DFT results

Calculations on a substitutional manganese impurity at the silicon site in 4H-silicon carbide in P6₃mc, hexagonal (4H polytype, charge -2, spin 5/2, on the hexagonal site of Si, about C3v symmetry, nucleus: C with 4 Si at 1.86 to 1.90 Å, 4.78 Å from the atom with the most spin, mean of 9 alike) with DD-PBE0 on HSE06 geometries yield an isotropic ¹³C hyperfine coupling a of 2.13 MHz, an axial ¹³C hyperfine coupling b (A∥ = a + 2b) of 0.34 MHz and a net spin on the atom (in its Voronoi cell) of 0.010 electrons. Calculations on a chlorine substitutional in diamond (carbon) (charge -1, spin 1, about C2v symmetry, nucleus: C with 3 C at 1.48 to 1.49 Å and 1 Cl at 2.08 Å, with the most spin, mean of 2 alike) with DD-PBE0 on HSE06 geometries yield an isotropic ¹³C hyperfine coupling a of 84.4 MHz, an axial ¹³C hyperfine coupling b (A∥ = a + 2b) of 32.2 MHz and a net spin on the atom (in its Voronoi cell) of 0.529 electrons.